With r2SCAN+rVV10 on rescaled rev-vdW-DF2 geometries, we obtain for outward diffusion of O at the W(100) surface (1.2 O atoms/nm², from its most stable site 2.15 to 4.3 Å deep to that up to 2.15 Å deep) (remark: the same calculation in rev-vdW-DF2 missed its lab check) an overall energy barrier without zero-point correction of 0.13 eV.
With HSE06-D3(BJ)//r2SCAN+rVV10 with a ωB97M-V cluster correction, we obtain for the etch step (*N)2(*NH)SiH + HF(g) + HF(g) → (*N)(*NH)SiHF + *NH + HF(g) (HF breaking the Si-N back bond (to *N), with a second HF as the proton's relay) on β-Si<sub>3</sub>N<sub>4</sub>(0001) with 6.0 Si-H and 6.0 NH per nm² (in-plane cell area of 1.50 nm²) (remark: r2SCAN+rVV10 missed its lab check on barriers; a better way to the gas may need less) an overall activation barrier including desorption (largest uphill energy difference from any state to a later one) of 0.90 eV.
With ωB97M-V//r2SCAN+rVV10, we obtain for the reaction O-H* + O-Ni(acac)* → (O)2Ni* + Hacac (later ligand exchange; following O-H* + Ni(acac)2 → O-Ni(acac)* + Hacac; the grafted Ni is bonded to one O, one OH and one Si of the surface) on amorphous SiO2 with 4.1 OH per nm² (1.45 nm² cell) (remark: r2SCAN+rVV10 missed its lab check on barriers; a second program differs on some of this step's energies; a spin crossing wasn't calculated; a structure isn't fully relaxed; its electronic state is in doubt; one patch of a glass that a learned potential made; the path ends above the lowest product, and the step's own rise may be far lower) an overall barrier height, largest energy difference between any state and a later, higher one, counting desorption of 2.77 eV.
With BEEF-vdW on rescaled rev-vdW-DF2 geometries, we obtain for N diffusion into the Al-terminated Al<sub>3</sub>Ta(110) surface (adsorbed nitrogen at 4.3 atoms per nm² (3 per cell), only the most loosely bound atom leaving the adlayer, from its most favorable surface site to its most favorable site at most 2.15 Å below the surface) (remark: not checked against measurements) an overall energy barrier without zero-point correction of 1.15 eV.
Calculations on oxygen in-diffusion at the Si/Ti-terminated C54-TiSi<sub>2</sub>(131) surface (axes a < b < c, the most weakly bound atom of an adsorbed layer of 5.4 O atoms/nm² (4 per cell), with the others left on the surface, from its most stable site up to 2.15 Å deep to that 2.15 to 4.3 Å deep) with r2SCAN+rVV10 on rescaled rev-vdW-DF2 geometries (remark: not checked against measurements; metastable, as a structure with another adatom moved lies lower) yield an overall energy barrier without zero-point correction of 0.90 eV.
Calculations on the reaction O-H* + Ta(NtBu)(NEt2)3 → O-Ta(NtBu)(NEt2)2* + HNEt2 (first ligand exchange) on hydroxylated monoclinic HfO2(001), with 7.6 bridging OH per nm² (1.06 nm² cell) with r2SCAN+rVV10 (remark: this method missed its lab check on barriers; a lower path may exist; the path ends above the lowest product, and the step's own rise may be far lower) yield an overall barrier height, largest energy difference between any state and a later, higher one, counting desorption of 1.09 eV.
Calculations on N out-diffusion at the Mo/Si-terminated tetragonal MoSi<sub>2</sub>(110) surface (θ_N = 9.3 nm⁻² (5 atoms/cell), least-bound atom, IS: lowest minimum at depth 2.15–4.3 Å, FS: lowest subsurface minimum at depth ≤ 2.15 Å, rest of the adlayer still adsorbed) with rev-vdW-DF2 (remark: not checked against measurements; the layer reconstructs the surface, and other reconstructions may be lower) yield an overall energy barrier without zero-point correction of 0.91 eV, a zero-point energy (ZPE) contribution to the activation barrier of -0.03 eV and a pre-exponential factor k<sub>0</sub> of the rate coefficient at 300 °C of 9.4e+12 s⁻¹.
Calculations on inward diffusion of B at the stepped Rh(211) surface (1.4 B atoms/nm², from its most stable site up to 2.15 Å deep to that 2.15 to 4.3 Å deep) with rev-vdW-DF2 (remark: not checked against measurements) yield an overall energy barrier without zero-point correction of 2.27 eV, a zero-point energy (ZPE) contribution to the activation barrier of -0.03 eV and a pre-exponential factor k<sub>0</sub> of the rate coefficient at 300 °C of 9.3e+12 s⁻¹.
With BEEF-vdW on rescaled rev-vdW-DF2 geometries, we obtain for inward diffusion of O at the stepped Ru(10-15) surface (the most weakly bound atom of an adsorbed layer of 4.9 O atoms/nm² (5 per cell), with the others left on the surface, from its most stable site on the surface to that up to 2.15 Å deep) (remark: not checked against measurements) an overall energy barrier without zero-point correction of 2.04 eV.
With rev-vdW-DF2//r2SCAN+rVV10, we obtain for the etch step *Pt + *OH + HCl(g) → *Pt-Cl + H2O(g) (HCl turning OH into H2O; once the site has reacted with 1 HCl) on Pt(111), with a quarter layer of O in fcc hollows (2×2) (1.07 nm² cell) (remark: not checked against measurements; its electronic state is in doubt; no saddle was found; the barrier from the intact adsorbed state is unknown) a maximum energy climb along the path through desorption, from any state to a later one of 0.71 eV.
Calculations on the ligand transfer F* + SiHCl(CH3)2 → Cl* + SiHF(CH3)2, which hands Cl to a top Pb atom (originally bonded to 7 F) on β-PbF<sub>2</sub>(111) slab (cell area 1.35 nm²) with ωB97M-V//r2SCAN+rVV10 (remark: r2SCAN+rVV10 missed its lab check on barriers; a more strongly bound state lies off this path) yield a maximum energy climb along the path through desorption, from any state to a later one of 0.49 eV.
With r2SCAN+rVV10 on rescaled rev-vdW-DF2 geometries, we obtain for P diffusion into the Al-terminated Al<sub>3</sub>Ti(110) surface (1.4 × 10¹⁴ P atoms/cm², from the preferred adsorption site to the preferred site up to 2.15 Å below the surface) (remark: not checked against measurements; the saddle leads to a state with a displaced host atom) an overall energy barrier without zero-point correction of 2.02 eV.